Calculated properties

CrPdAu2 (P4/mmm), neutral Pd vacancy, 32-atom cell
functional: DFT-PBEsol
mean outward shift of the defect site's first shell of neighbours: -0.026 Å
largest shift of a host atom: 0.036 Å

MgFeCr4O8 (Imm2), neutral Cr vacancy (site 1 of 2), 28-atom cell
functional: DFT-PBEsol
mean outward shift of the defect site's first shell of neighbours: 0.181 Å
largest shift of a host atom: 0.240 Å

hexagonal LaNi6Si4 (P-6m2), V_{Si}^× defect (9-fold site), simulation box of 33 atoms
functional: DFT (r2SCAN)
mean outward shift of the defect site's first shell of neighbours: -0.030 Å
largest shift of a host atom: 0.034 Å

orthorhombic Al5P2Sb3 (Imm2), Sb_{Al}^× defect (next to 1 P and 3 Sb), simulation box of 30 atoms
functional: DFT (r2SCAN)
mean outward shift of the defect site's first shell of neighbours: 0.250 Å
largest shift of a host atom: 0.415 Å